DFT results

r2SCAN meta-GGA gives In3 S4 Sb1 [#62] a net moment of 0.00 μB per atom.
r2SCAN meta-GGA predicts that Co1 Pd6 Sr2 [#225] (remark: the magnetic order is undecided) has a net moment of 0.00 μB per atom.
r2SCAN meta-GGA gives Cu1 Ga1 O1 [#147] a net moment of 0.00 μB per atom.
r2SCAN meta-GGA predicts that NdYSc2O6 [I-4m2] (remark: 4f moments left out) has a net moment of 0.00 μB per atom.